clean W(110) surface after addition of 14.2 O/nm², recoil ejection of O from the surface, kick along the outward normal to the O atom, which has 3 O-W bonds to the surface and is outermost, 0.85 nm² cell at 0 K, one trajectory after a recoil of 7.217 eV by r2SCAN molecular dynamics → greatest force pulling the O back 6.11 eV/Å, rise of the O at the greatest force 0.71 Å, angle of its flight from the normal (as the O comes clear) 15 degrees, kinetic energy of its lateral motion (as the O comes clear) 0.02 eV, kinetic energy of the slab (as the O comes clear) 0.12 eV, largest displacement in the slab (as the O comes clear) 0.17 Å
reconstructed (001) facet of bare monoclinic HfO2, recoil ejection of O from the surface, kick along the outward normal to the O atom, which has 3 O-Hf bonds to the surface and lies 1.59 Å below the highest atom, 1.06 nm² cell at 0 K, one trajectory after a recoil of 12.32 eV by r2SCAN molecular dynamics → greatest force pulling the O back 5.34 eV/Å, rise of the O at the greatest force 1.87 Å, angle of its flight from the normal (as the O comes clear) 39 degrees, kinetic energy of its lateral motion (as the O comes clear) 0.42 eV, kinetic energy of the slab (as the O comes clear) 0.79 eV, largest displacement in the slab (as the O comes clear) 0.38 Å